compound, case, method, avg. NN distance r_NN [Å], out-of-plane distance between the outermost atoms [Å], shortest interatomic distance between a substituted site and the remainder of the film [Å]
CoAl3, "slab cut parallel to the (111) plane, about 11 Å thick, with antimony in place of the outermost aluminum", DFT-LDA, 2.530, 9.718, 2.788
AlCuCo2, "slab cut parallel to the (001) plane, ~8 Å thick, indexed on the ordered crystal's axes, outermost Al replaced by Zn", DFT (PBEsol), 2.416, 6.763, 2.494